{"formula": "bare Mo(110)", "case": "surface Mo atom (bonded to 10 Mo, and to Si of the adsorbate; level with the adsorbate-free surface's top heavy atom; one of 2 alike) beside reacted Si(nPr)Cl3 (split into C3H7Si (on Mo) and 3 × Cl (on Mo)), coverage 0.89 per nm²", "xc": "RPBE ΔSCF on r2SCAN+rVV10 geometries", "remark": "its lab check passed, but had no case like this; other products may be lower", "binding energy E_b of the molybdenum 3d5/2 level with respect to the Fermi energy after calibration to one experimental line [eV]": 227.58, "E_B(Mo 3d5/2) − E_B(substrate Mo 3d5/2) [eV]": -0.32}